DFT results

| crystal | space group | case | measured | theory | remark | result |
|---|---|---|---|---|---|---|
| intermetallic Nb2Ni | I4/mcm, #140 | - | - | r2SCAN meta-GGA | - | a-axis length 6.205 Å; lattice parameter c 4.855 Å; volumetric mass density 8.689 g/cm^3; mean distance to the closest neighbouring atom 2.565 Å; minimum atomic pair distance r_min 2.427 Å |
| La3Al3Si | Imm2 | (010) surface, 4.4 Å film | - | DFT-LDA | - | density of states within about 0.2 eV of the Fermi energy 0.844 states/eV per atom |
| Zr2S (zirconium sulfide) | P-3m1, #164 | - | - | AM05 | - | density of states within about 0.4 eV of the Fermi energy 0.539 states/eV per atom |
| CsCaBr3 (cesium calcium bromide) | Cmcm, #63 | (100) facet, 8.6 Å film | - | BLYP | - | electron affinity 1.7 eV |
| intermetallic YPd4Ga8 | I4/mmm, #139 | - | - | r2SCAN meta-GGA | - | a-axis length 8.739 Å; lattice parameter c 5.528 Å |
| intermetallic Pd5Au (100) surface | C2/m, #12 | 9.0 Å film | - | HSE06 hybrid DFT | - | density of states within about 0.2 eV of the Fermi energy 1.135 states/eV per atom |
| BeHg2Te3 (beryllium mercury telluride) | P3m1, #156 | - | - | CAM-B3LYP | - | calculated widest gap in the density of states around E_F 2.879 eV; calculated gap between the highest occupied and lowest unoccupied levels 2.879 eV |
| intermetallic HfV6Ga6 | Immm, #71 | neutral antisite hafnium on the vanadium sublattice (Hf_V) (site 2 of 2), 26-atom cell, from the pure elements | - | rev-vdW-DF2 | doubtful: it includes the strain energy of another functional's geometry | formation enthalpy 0.8 eV |
| B1 YSe | - | neutral interstitial yttrium (Y_i), 32-atom cell | - | r2SCAN meta-GGA | - | largest displacement of a host atom 0.919 Å |
| MgZrN2 (magnesium zirconium nitride) | Pnma, #62 | (001) facet, 11.1 Å film | - | r2SCAN meta-GGA | - | electron affinity 1.8 eV |
| Nb2Mo3N5 | P-6m2 | C substituting for N (site 3 of 3), 1 in 20 | - | MACE-MPA-0 (machine-learned potential) | - | substitutional energy 0.7 eV |
| Cs3Cl2Br (10-10) surface | P-3m1, #164 | 8.6 Å film | - | PET-OMat-S (machine-learned potential) | - | surface energy per unit area 0.2 J/m^2 |
| intermetallic BaHg2 (110) surface | Imma, #74 | 4.3 Å film | - | r2SCAN meta-GGA | - | mean distance to the closest neighbouring atom 3.157 Å; extent of the slab's atomic coordinates along the surface normal 3.453 Å; minimum atomic pair distance r_min 3.100 Å |
| intermetallic TaW2 | P6_3/mmc, #194 | - | - | PET-OMat-S (machine-learned potential) | - | C44 47.73 GPa; ν_VRH 0.373; polycrystalline P-wave velocity 4.312 km s⁻¹; polycrystalline shear wave velocity 1.942 km s⁻¹; Debye temperature (elastic) 250.9 K |
| rutile GeO2 | P42/mnm | (100) surface, 11.1 Å film | - | r2SCAN meta-GGA | - | mean distance to the closest neighbouring atom 1.855 Å; extent of the slab's atomic coordinates along the surface normal 10.78 Å; minimum atomic pair distance r_min 1.815 Å |
| Pd20Te7 (palladium telluride) | R-3, #148 | bismuth substitutional on palladium (BiPd) (site 3 of 4), 1 in 20 | - | HSEsol | - | density of states within about 0.4 eV of the Fermi energy 0.332 states/eV per atom |
| intermetallic YCuBi2 (100) surface | P4/nmm, #129 | 9.0 Å film | - | r2SCAN+SOC | - | density of states within about 0.2 eV of the Fermi energy 0.385 states/eV per atom |
| Zr3Te (zirconium telluride) | P4/mmm, #123 | (110) facet, 10.5 Å film | - | HISS | - | E_vac − E_F 3.7 eV |
| RbLiTeCl6 | P312, #149 | neutral interstitial krypton atom (Kr_i), 27-atom cell, from the pure elements | - | WC | doubtful: it includes the strain energy of another functional's geometry | formation enthalpy 0.5 eV |
| Mg2VI6 | P-31m | - | - | HSE12 | - | maximum site-projected spin moment 2.685 Bohr magnetons |
| FrRb3Te2 (francium rubidium telluride) | P-4m2, #115 | - | - | r2SCAN meta-GGA | - | a-axis length 6.161 Å; lattice parameter c 8.713 Å |
| stibnite Sb2S3 | Pnma | - | band gap 1.78 eV (298 K, direct) | HISS | - | calculated widest gap in the density of states around E_F 2.058 eV; calculated gap between the highest occupied and lowest unoccupied levels 2.058 eV |
| Pb4Sn2S2Te3Se | Amm2 | - | - | r2SCAN meta-GGA | doubtful: the cell and its end members may not have kept one structure | mixing energy relative to Pb2SnSSe2 and Pb2SnSTe2 in the I4/mmm structure 5.484 meV per atom |
| intermetallic Ta2RuCo3 | P6_3/mmc, #194 | neutral tantalum vacancy defect (VTa), 36-atom cell | - | r2SCAN meta-GGA | - | density of states within about 0.4 eV of the Fermi energy 1.065 states/eV per atom; degree of spin polarisation around E_F -20.47 %; net magnetic moment of the simulation cell (spin only) 24.87 Bohr magnetons; maximum site-projected spin moment 1.579 Bohr magnetons |
| Y2PtAs2 (yttrium platinum arsenide) | P6_3mc, #186 | (10-10) facet, 14.7 Å film | - | HSE06 hybrid DFT | - | calculated band gap 0.0 eV |
| intermetallic Ag3Al5 | P2/m, #10 | neutral aluminum vacancy defect (VAl) (next to 5 Ag and 7 Al), 32-atom cell, Ag-rich | - | r2SCAN+SOC | doubtful: it includes the strain energy of another functional's geometry | formation enthalpy 0.8 eV |
| intermetallic PtNiCu2Al6 | P3m1, #156 | indium substitutional on aluminum (InAl) (site 6 of 6), 1 in 24 | - | OFR2 | - | density of states within about 0.4 eV of the Fermi energy 0.199 states/eV per atom |
| PtNiCu6 | C2/m | (010) surface, 7.3 Å film | - | MACE-MPA-0 (machine-learned potential) | - | surface energy per unit area 1.5 J/m^2 |
| intermetallic TiAgAl2 (110) surface | P4mm, #99 | 6.3 Å film | - | MS-B86bl | - | E_vac − E_F 4.0 eV |
| intermetallic Zr4FeCu3 (110) surface | P4/mmm, #123 | 11.3 Å film | - | GGA-PBEsol | - | density of states within about 0.2 eV of the Fermi energy 1.108 states/eV per atom; degree of spin polarisation around E_F 2.52 %; maximum site-projected spin moment 0.545 Bohr magnetons |
| Pd2In3 | P-3m1 | Ga substituting for In (11-fold site), 1 in 27 | - | r2SCAN meta-GGA | - | average of the 11 shortest interatomic distances from the doping site 2.967 Å; atomic volume change ΔΩ/Ω_0 -0.612 % |
| intermetallic Ti3Rh2In3 | P-62m, #189 | neutral indium vacancy defect (VIn), 24-atom cell, from the pure elements | - | r2SCAN meta-GGA | - | formation enthalpy 2.1 eV |